DFT results

B2GP-PLYP-D3(BJ)//ωB97X-D3(BJ) gives the dissociation of an isolated BeCl2 molecule into BeCl and Cl⁻ upon capture of a free electron (remark: not checked against measurements) a thermochemical threshold energy at 0 K of 1.94 eV.

r2SCAN+rVV10 predicts that the reaction MoCl5 → MoCl4* + Cl* at a full inhibitor layer of acetylacetone (enol) (bound by Hacac + OH* → C5H7O2* + H2O; 3.0 per nm²) on hydroxylated monoclinic ZrO2(-111), with 4.5 bridging OH per nm² (1.33 nm² cell) (remark: not checked against measurements; an unconfirmed saddle; the adsorbed precursor is ionized, so this holds only at about one per cell) has an activation barrier (from the adsorbed state) of 0.79 eV.

r2SCAN meta-GGA gives Ti_Hf in ferroelectric orthorhombic HfO2 (most favourable atomic arrangement for each defect charge) (remark: not checked against measurements) a lowest principal value of the elastic dipole (positive if it expands the crystal) (charge 0) of -7.6 eV, a middle principal value of the elastic dipole (positive if it expands the crystal) (charge 0) of -5.7 eV and a highest principal value of the elastic dipole (positive if it expands the crystal) (charge 0) of -3.4 eV.

r2SCAN meta-GGA gives Si_In in CuAu-I ordered In0.5Ga0.5As (+1 charge state, (001) monolayer superlattice of In and Ga planes approximating the largely random alloy) (remark: such values missed their lab check; one k-point can split like atoms by about 0.3 eV) an initial-state As 3d binding-energy shift from the perfect crystal (mean over 4 atoms 2.4 Å from the defect's centre) of 0.61 eV.

ωB97M-V/SMD//B3LYP-D4 gives the breaking of the Si–Cl bond in SiCl(OH)2-Cl by aqueous OH⁻ (explicit solvation by 3 further H2O, 1 mol dm⁻³ etchant, associative mechanism as an alternative to the lowest route found) (remark: this method missed its lab check) a Gibbs energy barrier at 25 °C (largest rise from the reactants or any minimum reached first) of 50.3 kJ/mol.

RPBE predicts that Cl at the fcc Ir Σ9 (221)[1-10] symmetric tilt GB (one segregated atom for every 0.89 nm² of boundary) (remark: the same calculation in r2SCAN missed its lab check) has a segregation energy from a substitutional site in bulk Ir (negative if bound) (most stable site) of -1.70 eV.

HISS gives a near-interface H_i at the GaN(0001)/pseudomorphic Al0.25Ga0.75N interface (5.0 Å into the Al0.25Ga0.75N from interface 1, the Ga face, (0001), of GaN against Al0.25Ga0.75N, bonded to 1 Ga + 1 N at charge +1, bonded to 1 Al + 2 Ga at charge -1) (remark: one site in one model; a metastable level in HSE06; the same calculation in HSE06 missed its lab check) a transition level above valence band of GaN (0/-1) of 2.35 eV.

HSE06 hybrid DFT gives a nearest-neighbor Si_Ga–Li_Zn pair in indium gallium zinc oxide InGaZnO4 (No. 10) (Ga and Zn ordered in rows, charge +1, spin 1/2, about C1 symmetry, nucleus: In with 6 O at 2.15 to 2.25 Å, 3.11 Å from the atom with the most spin) a quadrupole coupling eQVzz/h of ¹¹⁵In of 200 MHz, a field-gradient asymmetry η of 0.54, a net spin on the atom (in its Voronoi cell) of -0.003 electrons, a net s spin on the atom (in its PAW sphere) of -0.001 electrons and a net p spin on the atom (in its PAW sphere) of -0.002 electrons.

transition-state theory on r2SCAN+rVV10 gives the etch step *AlF + *NH + HF(g) → *AlF-F + *NH-H (HF splitting its H-F bond over AlF and NH) on AlN(10-10), with one F on each top Al and one H on each top N (0.93 nm² cell) (remark: not checked against measurements) a log10 of the rate of crossing the barrier in s⁻¹ (from the gas at 1 Torr, per free site, 25 °C) of -16.3, a log10 of the rate of crossing the barrier in s⁻¹ (from the gas at 1 Torr, per free site, 250 °C) of -8.4, a log10 of the rate of crossing the barrier in s⁻¹ (from the gas at 1 Torr, per free site, 600 °C) of -4.1, a log10 of the rate constant of crossing the barrier in s⁻¹ (from the adsorbed state, 25 °C) of -15.5, a log10 of the rate constant of crossing the barrier in s⁻¹ (from the adsorbed state, 250 °C) of -3.9 and a log10 of the rate constant of crossing the barrier in s⁻¹ (from the adsorbed state, 600 °C) of 2.3.

DFT (PBEsol) gives S-for-Sc substitution at the CSL interface of Al3Sc(111) and Ti-terminated TiN(111) (0.87 nm² of interface per solute atom, surface cell ratio 1:4, relative rotation 0°, residual TiN strain -3.4% / -3.4%) (remark: the same calculation in r2SCAN missed its lab check; an idealized interface, with no sites tried inside the TiN; the conductor would break within itself first) a Rice-Wang change in the work of separation per solute atom (negative if embrittling) (solute on the Al3Sc fracture surface) of 0.55 eV.

DFT (PBEsol) predicts that W_i in zinc-blende Ge0.5Si0.5 (ordered cell, neutral defect) (remark: from a small supercell, whose images affect the defect strongly; the force constants are rough) has an on-site force constant of W (in any direction) of 15.4 eV/Å².

r2SCAN meta-GGA predicts that interstitial oxygen in amorphous indium zinc oxide (In:Zn = 1:3) (at a site where it rests at charge 0 as a peroxide ion, with O bonded to Zn at 1.95 Å, In at 2.21 Å, and O bonded to Zn at 1.95 Å, Zn at 2.06 Å, Fermi level at the conduction band minimum, against ½O2) (remark: a learned potential made the glass; not checked against measurements, and a related check on crystals missed; a single hole may be bound too weakly; one site in one model; includes a lasting rearrangement of the glass) has a formation energy (charge -1) of 0.67 eV.

r2SCAN meta-GGA predicts that S substituting for Ni at the coincidence interface of NiAl(110) with O-terminated α-quartz SiO2(0001) (substituting for Ni 1.6 Å from the interface plane, one solute atom per 1.74 nm², matched at 15:8 surface cells, rotated by 30°, SiO2 strained by 2.9% and 0.8%) (remark: not checked against measurements; an idealized interface, with no sites tried inside the SiO2; the partner has distorted) has a segregation energy from a substitutional site in bulk NiAl (negative if bound) of -3.81 eV.

r2SCAN+rVV10 predicts that the reaction HfCp(NMe2)3 → Hf(C5H5)(NMe2)2* + NMe2* (HfCp(NMe2)3 = (cyclopentadienyl)tris(dimethylamido)hafnium) at a full inhibitor layer of methanethiol (bound by MeSH → CH3S* + ½ H2; 6.1 per nm²), less one molecule per cell, on bare Cu(111) (1.48 nm² cell) (remark: an unconfirmed saddle; the inhibitors move aside, over an unknown barrier) has a reacting Hf-N distance at the transition state of 4.17 Å, a reacting Hf-Cu distance at the transition state of 4.42 Å and a reacting N-Cu distance at the transition state of 2.54 Å.

r2SCAN+rVV10 gives the reaction O-H* + MoCp2H2 → O-MoH(C5H5)2* + H2 (MoCp2H2 = bis(cyclopentadienyl)dihydridomolybdenum) on a-TiO2 (4.1 OH/nm²) (surface cell area 1.46 nm²) (remark: one patch of a glass that a learned potential made) a length of the new Mo-O bond in the product of 2.25 Å.

B2GP-PLYP-D3(BJ)//ωB97X-D3(BJ) gives electron-impact ion-pair formation from gas-phase FeH(CO)4 giving Fe(CO)4⁺ and H⁻ (remark: not checked against measurements; a ground state's spin is unsure) a thermochemical threshold energy at 0 K of 10.14 eV.

transition-state theory on r2SCAN+rVV10 with rev-vdW-DF2's prefactor predicts that an isolated Au adatom on clean β-Mo2N(001) (remark: this method missed its lab check on barriers; the slab's magnetism may be an artefact) has a rate per path of hopping in the second easiest direction (25 °C) of 0.00011 s⁻¹, a rate per path of hopping in the second easiest direction (100 °C) of 0.22 s⁻¹, a rate per path of hopping in the second easiest direction (250 °C) of 1300 s⁻¹ and a rate per path of hopping in the second easiest direction (400 °C) of 160000 s⁻¹.

transition-state theory on optB88-vdW//r2SCAN+rVV10 gives the reaction butanal → C4H7O* + H* (by C-H scission) on bare Mo(110) slab (1.12 nm² slab cell, gas phase at 10 Pa) (remark: r2SCAN+rVV10 missed its lab check on sticking probabilities; assumes that the H is carried off) a log10 of the net rate per site in s⁻¹, ignoring competing reactions (150 °C) of 4.5, a log10 of the net rate per site in s⁻¹, ignoring competing reactions (250 °C) of 4.4, a log10 of the net rate per site in s⁻¹, ignoring competing reactions (350 °C) of 4.4 and a log10 of the net rate per site in s⁻¹, ignoring competing reactions (450 °C) of 4.4.

HSE06 hybrid DFT predicts that Be_Si in quartz (SiO2) (No. 154) (net spin moment: 1 μB for charge +1, 0 μB for charge 0) (remark: the same atoms are lower as another defect; the spin is unsure; from an extrapolated curve; such values missed their lab check) has a relaxation energy (charge +1, from the geometry of charge 0) of 1.04 eV and a Huang Rhys factor (charge +1, from the geometry of charge 0) of 26.

r2SCAN+rVV10//rev-vdW-DF2 gives the reaction Ni(CH2CHCH)(Cp)* → Ni(Cp)* + CH2CHCH* on Ni/Si-terminated NiSi(111) (remark: this method puts whole depositions too far uphill) a reaction energy (each species adsorbed separately) of -0.81 eV.

HSE06 hybrid DFT predicts that H_i near the a-ZrO2/a-Al2O3 interface (5.8 Å deep in the amorphous ZrO2 measured from interface #2, number of bonds: 1 to O for charge +1 e, 2 to Zr for charge -1 e) (remark: one site in one model; a metastable level; the glass itself may hold the carrier; the H stays a proton, with its electrons on the stack's own atoms; this method missed its lab check; includes rebonding) has a vertical level above valence band of amorphous ZrO2 (charge 0 to +1) of 3.46 eV, a relaxation energy after the vertical transition (charge 0 to +1) of 1.15 eV and a mass-weighted displacement ΔQ between the charge states (+1/0) of 4.0 amu^½ Å.

DFT (PBEsol) predicts that polar orthorhombic (Pca21) ZrO2 with Be on 3.12% of the cation sites and compensating vacancies on 1.56% of the O sites (stress-free, one quasi-random Zr31BeO63 cell, uniform polarization reversal with oxygen crossing the cation planes, through Pbcm) (remark: the same calculation in r2SCAN+rVV10 missed its lab check; real films switch at far lower fields) has an intrinsic coercive field from the path's steepest slope (forward) of 22.6 MV/cm and an intrinsic coercive field from the path's steepest slope (backward) of 13.1 MV/cm.

HSE06 ΔSCF on r2SCAN+rVV10 geometries predicts that an O atom (in C3H7O; bonded to C, and to Si of the surface) of reacted acetone (turned into C3H7O (with H from the slab, on Si)) on Si(100)-(2×1), with one OH and one H on each dimer, and every OH on the same side of the row (coverage 0.85 per nm²) (remark: other products may be lower) has a core-level O 1s binding energy (from the vacuum level of the adsorbate-free surface, calibrated to one measured line) of 535.78 eV.

CCSD(T)//ωB97X-D3(BJ) predicts that the gas-phase dissociative ionization e⁻ + OEt → C2H5 + O⁺ + 2 e⁻ (parent molecule: ethoxyl radical) (remark: not checked against measurements; a structure keeps a stray imaginary mode) has a thermochemical threshold energy at 0 K of 17.38 eV.